Computed values

1. BaAu2ZnIn [I-4m2]: vdW-DF3-opt2 N(E) within ~0.2 eV of EF 0.529 states/eV per atom